We ran BEEF-vdW on CoNbHfSi2 (space group C2/m) and found that its atomic volume is 14.9 A^3/atom.
We ran DFT-PBEsol on a neutral In vacancy in Y3Cu2In3 (space group P31m) (24-atom cell, from the pure elements) and found that its defect formation enthalpy ΔH_f is 1.98 eV.
When a (101) slab of Al3Zr5 (space group I4/mcm) (4.8 Å film) is calculated with MACE-MPA-0 (machine-learned potential), the E_surf is 1.58 J m⁻².
When Sr2CaPt4Ga3 (space group C222) is calculated with DFT-PBEsol, the cell length a is 6.015 Å, the unit-cell parameter b is 6.016 Å and the unit-cell edge length c is 11.31 Å.
When a neutral oxygen vacancy (V_{O}) (site 2 of 8) in Ga2Cd3GeO8 (space group Cm) (28-atom cell, from the pure elements) is calculated with SevenNet-l3i5 (machine-learned potential), the defect formation enthalpy ΔH_f is 2.65 eV.
When NaP2SbS6 (space group P2_1) is calculated with hybrid DFT (HSE06), the calculated maximum bandgap in the neighbourhood of the Fermi energy is 3.122 eV and the calculated HOMO-LUMO energy gap ΔE_HL is 3.122 eV.
When SnPbSSe (space group Cm) is calculated with r²SCAN+SOC (remark: doubtful: it includes the strain energy of another functional's geometry), the formation energy per atom is -0.48 eV atom⁻¹.
We ran N12 on bismuth incorporated on the titanium sublattice (Bi_{Ti}) in H-phase AlTi2N (1 in 16) and found that its substitutional energy is 4.86 eV.
When BiIn2Se3S (space group C2/m) is calculated with SevenNet-0 (machine-learned potential), the formation energy per atom is -0.45 eV atom⁻¹.
When AgBGeO4 (space group I-4) is calculated with optB86b-vdW, the m_e* is 0.39 m0.
We ran DFT (r2SCAN) on As substituting for Se in BeAg2GeSe4 (space group I-4) (1 in 16) and found that its net spin magnetisation per cell is 1 Bohr magnetons and its maximum site-projected spin moment is 0.235 Bohr magnetons.
When Zn substituting for Pt in Hf2MoPt (space group Fm-3m) (1 in 8) is calculated with DFT-PBEsol, the substitutional energy is 1.94 eV.
When Ti3Se4STe (space group Cm) is calculated with vdW-DF-cx, the electronic density of states near the Fermi level (within about 0.4 eV) is 0.392 states/eV per atom.
We ran r²SCAN+rVV10 on a (010) slab of Rh6ZrSc5 (space group Cmmm) (13.5 Å film) and found that its electronic density of states near the Fermi level (within about 0.2 eV) is 0.613 states/eV per atom.
When Co9MoTa2 (space group P4/mmm) is calculated with r²SCAN-L, the electronic density of states near the Fermi level (within about 0.4 eV) is 0.880 states/eV per atom.
We ran r²SCAN+rVV10 on a neutral aluminum vacancy (V_{Al}) (6-fold site) in aluminium sulfide (space group C2/m) (60-atom cell, Al-rich) and found that its defect formation enthalpy ΔH_f is 6.43 eV.
We ran DFT (r2SCAN) on copper incorporated on the cobalt sublattice (Cu_{Co}) in CoCr3Nb2 (space group R-3m) (1 in 4) and found that its cell length a is 4.744 Å, its unit-cell edge length c is 12.41 Å, its avg. dopant–NN distance (6 neighbors) is 2.500 Å and its ΔV_atom/V_atom is 0.444 %.
We ran DFT (r2SCAN) on GaIn5S8 (space group I-4) and found that its electronic density of states near the Fermi level (within about 0.4 eV) is 0.243 states/eV per atom.
When Cu3NiPt (space group Imm2) is calculated with DFT-PBEsol, the atomic volume is 12.0 A^3/atom.
We ran DFT-PBEsol on a (101) slab of AuNb8 (space group I4/mmm) (12.7 Å film) and found that its electronic density of states near the Fermi level (within about 0.2 eV) is 1.039 states/eV per atom.
We ran DFT-PBEsol on a (001) slab of Ti2HfSb (space group Cmcm) (7.8 Å film) and found that its electronic density of states near the Fermi level (within about 0.2 eV) is 1.370 states/eV per atom.
When a (110) slab of W5V3 (space group P4/mmm) (10.9 Å film) is calculated with GAM, the calculated E_g is 0.00 eV.
When an atomically thin sheet of SnHf2S6 (space group P-31m) (3 layers) is calculated with HSE06+D3, the cleaving energy is 0.24 J m⁻².
We ran hybrid DFT (HSE06) on Au4Pd3Sc2 (space group C2/m) and found that its electronic density of states near the Fermi level (within about 0.4 eV) is 0.368 states/eV per atom.
When a neutral molybdenum vacancy (V_{Mo}) (site 3 of 3) in AgMo7 (space group P4/mmm) (32-atom cell) is calculated with hybrid DFT (HSE06), the electronic density of states near the Fermi level (within about 0.4 eV) is 0.659 states/eV per atom.
When the (110) surface of Nb5WMn4 (space group P4/mmm) (8.7 Å film) is calculated with hybrid DFT (HSE06) (remark: doubtful), the net magnetization is 0.61 μB/atom.
We ran DFT (r2SCAN) on a (100) slab of Ag2GeSSe2 (space group Cmc2_1) (18.2 Å film) and found that its calculated E_g is 0.90 eV.
When cadmium incorporated on the magnesium sublattice (Cd_{Mg}) in Pt5MgAs (space group P4/mmm) (1 in 4) is calculated with AM05, the electronic density of states near the Fermi level (within about 0.4 eV) is 0.460 states/eV per atom.
We ran hybrid DFT (HSE06) on a (110) slab of Nb2Ti2CN3 (space group P4/mmm) (4.3 Å film) and found that its electronic density of states near the Fermi level (within about 0.2 eV) is 0.492 states/eV per atom.
When the (110) surface of VSnS4 (space group Imma) (7.4 Å film) is calculated with r²SCAN+rVV10 (remark: doubtful), the spin polarization around the Fermi energy is 22.10 %.
We ran DFT-PBEsol on Co substituting for Cu (site 2 of 2) in Cu2NiSnO4 (space group P2/m) (12.5% Co) and found that its net spin magnetisation per cell is 10 Bohr magnetons and its maximum site-projected spin moment is 1.825 Bohr magnetons.
When a (10-10) slab of Sn2AuSb (space group R-3m) (3.6 Å film) is calculated with hybrid DFT (HSE06), the calculated E_g is 0.00 eV.